[r²SCAN] interface between hcp Os(0001) and fcc Cu(111), listed from the bottom up, matched at 13:16 surface cells, strained by up to 1.2%, each crystal's close-packed rows turned from the last one's by 14° (remark: an idealized interface): net sheet charge density of the lower Os (Bader partitioning) = -0.6 e/nm², top Cu net Bader charge per unit interface area = 0.6 e/nm²